crystal & space group & case & theory & remark & result \\
\hline
scandium trialuminide & #221 & freestanding 0.24-nm-thick (111)-oriented thin film, 1-atomic-layer slab & DFT (r2SCAN) & not checked against measurements & excess energy over the bulk crystal (0 K) 1.136 eV/atom; excess energy per nominal surface area (0 K) 1.26 J/m² \\
polar orthorhombic (Pca21) ZrO2 with Ca on 3.12% of the cation sites and Mo on 3.12% of the cation sites & - & stress-free, one quasi-random Zr30CaMoO64 cell, uniform polarization reversal with oxygen crossing the cation planes, through Pbcm & DFT (r2SCAN) & the same calculation in r2SCAN+rVV10 missed its lab check; real films switch at far lower fields & intrinsic coercive field from the path's steepest slope (forward) 15.0 MV/cm; intrinsic coercive field from the path's steepest slope (backward) 14.9 MV/cm \\
La$_{3}$Ni$_{4}$Ga$_{2}$ & #12 & relaxed using the r2SCAN functional, b the shortest axis and a the longest & PBEsol + Boltzmann transport with a constant mean free path & the same calculation in r2SCAN missed its lab check & ordinary weak-field Hall coefficient at 295 K (negative if electron-like) (averaged over directions) 1.41 ×10⁻¹⁰ m³/C \\
the reaction CH3C(CH2)NCCH3* → CH3C(CH)NCCH3* + H* on Si-terminated CoSi2(111) & - & - & harmonic transition-state theory on rev-vdW-DF2 & this method missed its lab check on barriers & log10 of the forward rate constant in s⁻¹ (200 °C) 9.1; log10 of the forward rate constant in s⁻¹ (300 °C) 9.5; log10 of the forward rate constant in s⁻¹ (400 °C) 9.7; log10 of the backward rate constant in s⁻¹ (300 °C, per site at unit coverages) 8.2 \\
silicon-rich hydrogenated amorphous silicon nitride (SiN:H) with 13% H (modelled as Si52N56H16) & - & reaction Si-N + H2 → Si-H + H-N of one molecule with one Si-N bond, at one 1.79 Å bond picked for a low transition state, with the attacked Si bonded to 2 N and 2 Si, and the leaving N to 3 Si at angles of 112° and 115° to the bond & r2SCAN+rVV10 & this method missed its lab check on reaction energies; the glass is a bond-switching model; the attacked bond doesn't fully break & free energy of reaction (each gas at 1 bar, 25 °C) 1.22 eV; free energy of reaction (each gas at 1 bar, 400 °C) 1.73 eV; free energy of reaction (each gas at 1 bar, 900 °C) 2.41 eV \\
monoclinic hafnium dioxide & - & Co at an interstitial site (Co$_\text{i}$), spin state with total moment 2 μB for defect charge +3 and 1 μB for defect charge +2 & HISS & the host also self-traps holes; such values missed their lab check & vertical emission energy if radiative (hole capture at charge +2) 0.38 eV; vertical photoionization energy (hole release from charge +3) 2.28 eV \\
vacuum-separated ZrO$_{2}$ ($\bar{1}$11) slab containing 6 cation layers and constructed from the monoclinic structure (space group P21/c) & - & La-doped at the slab center, 2 La on Zr sites and 1 oxygen vacancy per 44 Å², unpassivated & one-shot HSE06 on r2SCAN+rVV10 orbitals and geometries & not checked against measurements & solution energy (taking up hexagonal La2O3 and giving off monoclinic ZrO2) 0.909 eV per La \\
antiparallel bilayer of MoSe2 with its upper layer shifted 7/12 of the cell's long diagonal from AbA AcA stacking & - & sites lettered from the bottom, anions in capitals, AbA BaB is at 1/3 & r2SCAN+rVV10 & not checked against measurements & energy relative to AbA BaB stacking 23.82 meV per unit cell; interlayer spacing between the facing atomic planes 3.384 Å \\
t-Hf$_{0.5}$Zr$_{0.5}$O$_{2}$:Nd (P42/nmc) with 12.5% Nd on the cation sublattice and 3.12% charge-compensating V_O on the O sublattice & - & stress-free, Hf$_{14}$Zr$_{14}$Nd$_{4}$O$_{62}$ SQS supercell, one configuration & DFT (r2SCAN) & not checked against measurements; the tetragonal cell is distorted, and is tetragonal only on average & mean optical permittivity 4.82 \\
the gas-phase reaction TiH(OtBu)3 → Ti(OtBu)2 + tBuOH & - & - & CCSD(T)//PBE0-D3(BJ) & not checked against measurements; the saddle lies below the separated products; the products need a change of spin & activation enthalpy at 298 K (one step) 236.3 kJ/mol \\
bare NiAl(110) surface & - & C atom (bonded to 3 H and C; one of 3 alike) of intact adsorbed GaEt3, surface concentration Γ = 1.08 nm⁻² & PBEsol ΔSCF on r2SCAN+rVV10 geometries & not checked against measurements; at best metastable, as a reacted form is lower & core-level C 1s binding-energy shift (relative to C bonded to 3 H and C in gaseous GaEt3, after adding the adsorbate-free surface's work function) -1.24 eV \\
AlN(0001), with three F for every four top Al atoms & - & etch step *AlF2 + HF(g) → *AlF2-F + H (on 1 N) (HF splitting its H-F bond), 1.00 nm² surface cell & r2SCAN+rVV10 & not checked against measurements; the polar slab has an unscreened field & activation barrier (from the adsorbed state) 1.29 eV; transition-state energy (relative to the separated reactants) -0.47 eV \\
Au_ad on free-standing ML 2H-MoTe$_{2}$ & - & - & hybrid DFT (HSE06) & not checked against measurements & binding energy of the free neutral atom to the sheet (positive if bound) 0.80 eV \\
amorphous In-Ga-Zn oxide (In:Ga:Zn = 4:1:1) & - & O atom (bonded to 2 In and 1 Zn; 3.98 Å from the defect) at an O vacancy holding one H (charge +1; as H on metal; the missing O was bonded to 4 In; nearest metals In at 2.0 Å, In at 2.3 Å, In at 2.6 Å, In at 2.6 Å and In at 3.5 Å) & DFT (r2SCAN) & not checked against measurements; a learned potential made the glass; without the cell's charged background, about 0.2 eV higher per unit of positive charge; with the core hole its sign may differ & initial-state O 1s binding-energy shift (relative to its element's mean in the defect-free film) -0.14 eV; initial-state O 1s binding-energy shift (relative to the same atom without the defect) 0.18 eV \\
gas-phase oxidative addition Pt(CH3)2(cod) + HI → PtH(CH3)2(cod)I & - & cod: 1,5-cyclooctadiene & r2SCAN-D4//ωB97X-D3(BJ) & the same calculation in ωB97M-V missed its lab check on activation energies & activation enthalpy at 298 K (from separated reactants, singlet path) 31.0 kJ/mol \\
the reaction MoOCl* → MoO* + Cl* on Si-terminated hexagonal MoSi2(10-11) & - & - & harmonic transition-state theory on rev-vdW-DF2 & this method missed its lab check on barriers & log10 of the forward rate constant in s⁻¹ (200 °C) 3.0; log10 of the forward rate constant in s⁻¹ (300 °C) 4.7; log10 of the forward rate constant in s⁻¹ (400 °C) 5.9; log10 of the backward rate constant in s⁻¹ (300 °C, per site at unit coverages) 7.3 \\
gaseous SiCl3(CH2CH2CH2) & - & - & ωB97M-V//ωB97X-D3(BJ) & - & ground-state spin multiplicity 2 \\
gas-phase dissociative electron attachment e⁻ + W(NMe2) → W + NMe2⁻ & - & - & ωB97M-V//ωB97X-D3(BJ) & not checked against measurements; includes a large, rough spin-orbit shift; a ground state's spin is unsure & thermochemical threshold energy at 0 K 3.13 eV \\
α-Al$_{2}$O$_{3}$ (0001) (hydroxylated, bridging OH: 15.3 nm⁻²) & - & Cl atom (in Cl2Ti; bonded to Ti; one of 2 alike) of the adsorbed product of the step O-H* + O-TiCl3* → (O)2TiCl2* + HCl (earlier: TiCl4 binds at O-H and loses Cl as HCl), surface concentration Γ = 0.73 nm⁻² & HSE06 ΔSCF on r2SCAN+rVV10 geometries & not checked against measurements; the product may have lower forms & core-level Cl 2p3/2 binding-energy shift (relative to Cl bonded to Ti in gaseous TiCl4) -3.69 eV \\
amorphous In-Ga-Zn-O (In:Ga:Zn = 2:2:1) & - & O atom (of a hydroxyl; neighbours Ga at 1.91 Å (which has 5 O), Zn at 2.08 Å (5 O); H at 0.971 Å; 0.97 Å from the defect) at interstitial H (charge +1; as a hydroxyl; nearest metals Ga at 2.4 Å, Zn at 2.5 Å, Ga at 2.5 Å, Ga at 2.8 Å and In at 2.9 Å) & r2SCAN ΔSCF & a learned potential made the glass; includes a lasting rearrangement of the glass; without the cell's charged background, about 0.2 eV higher per unit of positive charge & core-level O 1s binding-energy shift (relative to its element's mean in the defect-free film) 0.95 eV \\
Hf$_{0.5}$Zr$_{0.5}$O$_{2}$ (orthorhombic, (100) orientation) on Al$_{2}$O$_{3}$ (amorphous) & - & O atom (bonded to 3 Al at 1.76 to 1.85 Å; 4.7 Å into the amorphous Al2O3 from the interface) in a stack & r2SCAN ΔSCF on HSE06 geometries & atoms' shifts narrowly missed their lab check; one small model of the interface; the alloy is an ordered stand-in; includes this model's interface dipole & core-level O 1s binding-energy shift (relative to the mean line inside the orthorhombic Hf0.5Zr0.5O2) 1.49 eV \\
gaseous Mo(NtBu)2(NMe2)2⁻ & - & doublet, anion of: bis(tert-butylimido)bis(dimethylamido)molybdenum & ωB97X-D3(BJ) & - & Hirshfeld spin population on each dimethylamido ligand 0.08 \\
180° ferroelectric domain wall lying in the (10$\bar{1}$0) plane of wurtzite Ga$_{0.750}$Sc$_{0.250}$N & - & zigzag inversion domain boundary (IDB*), single random configuration of 216 sites & r2SCAN+rVV10 & not checked against measurements; the path didn't fully converge & mean barrier for the wall to move one step, held flat 386 mJ/m² \\
gas-phase dissociation AlCl(SMe) → AlCl + SMe & - & - & PBE0-D3(BJ)//ωB97X-D3(BJ) & not checked against measurements & bond dissociation energy at 0 K 1.89 eV \\
the gas-phase dissociative ionization e⁻ + Si(nPr)Cl → Si(nPr)⁺ + Cl + 2 e⁻ & - & - & B2GP-PLYP-D3(BJ)//ωB97X-D3(BJ) & not checked against measurements & thermochemical threshold energy at 0 K 11.13 eV \\
gas-phase reaction CoCp(CO)2 → Co(CO)2 + Cp & - & - & PBE0-D3(BJ) & - & shortest Co-C distance to the leaving ligand in the reactant 2.056 Å; longest Co-C distance to the leaving ligand in the reactant 2.095 Å; total Wiberg-Mayer bond order to the leaving ligand 1.05; Bader charge on the leaving ligand in the reactant -0.23 e; electronic dissociation energy to unrelaxed fragments 444 kJ/mol \\
Cu$_{2}$O(100) (native Cu oxide model, 5.6 bridging OH/nm²) vs. a-SiO$_{2}$ (4.1 OH/nm²) & - & initial uptake of RuO4 with no inhibitor, precursor pressure at the surface 10 Pa & transition-state theory on r2SCAN+rVV10 (no better than guessing on published processes) & this method missed its lab check on sticking probabilities; first steps on ideal surfaces, not a film's selectivity; one patch of a glass that a learned potential made; the limits are for a further step that takes 1 s or no time; the slab has a lower form; this approach missed its lab check on selectivity; uptake on oxidised Cu may be too high & lower limit of log10 of the uptake rate on oxidised Cu over that on SiO2 (150 °C) 11.3; lower limit of log10 of the uptake rate on oxidised Cu over that on SiO2 (250 °C) 10.0; lower limit of log10 of the uptake rate on oxidised Cu over that on SiO2 (350 °C) 9.1; upper limit of log10 of the uptake rate on oxidised Cu over that on SiO2 (150 °C) 23.4; upper limit of log10 of the uptake rate on oxidised Cu over that on SiO2 (250 °C) 22.0; upper limit of log10 of the uptake rate on oxidised Cu over that on SiO2 (350 °C) 21.1 \\
clean Rh(111) surface & - & F atom (bonded to 3 Rh of the surface) of reacted SF6 (split into F3S (on Rh) and 3 × F (on Rh)), surface concentration Γ = 1.01 nm⁻² & PBEsol ΔSCF on r2SCAN+rVV10 geometries & its lab check passed, but had no case like this; other products may be lower & core-level F 1s binding energy (from the Fermi level, calibrated to one measured line) 682.84 eV \\
Mo(C$_{2}$H$_{5}$)F$_{4}$* + H* -> MoF$_{4}$* + C$_{2}$H$_{6}$* on Mo (110) & - & - & RPBE//rev-vdW-DF2 & - & activation barrier from the separately adsorbed reactants 1.11 eV \\
amorphous oxide of In and Ga in the atomic ratio 3:1 & - & O atom (neighbours In at 2.04 Å (which has 6 O), In at 2.06 Å (5 O), In at 2.07 Å (3 O); 3.63 Å from the defect) at an O vacancy (charge 0; the missing O was bonded to 4 In; nearest metals In at 1.8 Å, In at 2.2 Å, In at 2.3 Å, In at 2.4 Å and Ga at 3.6 Å) & LAK with a full core hole on r2SCAN geometries & such values missed their lab check; a learned potential made the glass & shift of the onset of the O K-edge absorption (relative to the same atom without the defect) 0.42 eV; shift of the centroid of the O K-edge absorption (relative to the same atom without the defect) -0.04 eV \\
amorphous InGaZnO4 (cooled at 270 K/ps) & - & O atom (bonded to 2 In and 1 Ga at 1.82 to 2.12 Å), defect-free, quenched sample 6 & DFT (r2SCAN) & such values missed their lab check; a learned potential made the glass & quadrupole coupling C_Q of ¹⁷O 5.46 MHz; field-gradient asymmetry η 0.29 \\
the reaction CH3N(CH3)CHCHN(CH3)CH3* → CH3N(CH3)CHCN(CH3)CH3* + H* on Co(0001) & - & - & rev-vdW-DF2 & - & C-H distance in the transition state (breaking bond) 1.60 Å; magnitude of the transition state's imaginary frequency (rigid slab) 881 cm-1; net Bader charge on the adsorbate in the transition state -0.46 e; zero-point correction to the forward barrier -0.14 eV \\